DFT results

crystal  space group  functional  result
Zn2Rh4CoTi  P4/mmm, #123  DFT-r2SCAN  quadrupole coupling size (Co) 32.3 MHz; highest NQR line (Co) 6.92 MHz; field gradient Vzz (Rh) 1.79 ×10²¹ V/m²; field gradient's asymmetry (Rh) 0.52
Zr4NbN4  I4/m  DFT-r2SCAN  reflectance (450 nm) 58 %; reflectance (550 nm) 64 %; reflectance (633 nm) 64 %; reflectance (650 nm) 63 %